DFT results

Q: What does r2SCAN+rVV10 give for C6H20FeN14O8 (space group P-1)?
A: The local magnetic moment on Fe is 3.51 μB.

Task: estimate the r2SCAN result for Zn2PtSc8 (space group C2/m).
Answer: local magnetic moment on Pt 0.03 μB

Task: estimate the r2SCAN result for LiHgPdF6 (space group P42nm).
Answer: local magnetic moment on Pd 0.62 μB

Task: estimate the r2SCAN+U result for Rb2MnO4 (rubidium manganate) (space group Pnma).
Answer: local magnetic moment on Mn 0.82 μB

Q: What does r2SCAN give for ScGdGe2O7 (space group C2)?
A: The local magnetic moment on Gd is 6.85 μB.

Q: What does r2SCAN give for Mg6YLa5 (space group Cmmm)?
A: The local magnetic moment on Y is -0.07 μB.

Task: estimate the r2SCAN result for Zn3Fe2Zr3 (space group P-62m).
Answer: local magnetic moment on Zr -0.24 μB and local magnetic moment on Fe 2.23 μB

Task: estimate the r2SCAN result for Al16Fe7Zr6 (space group Fm-3m).
Answer: local magnetic moment on Zr 0.09 μB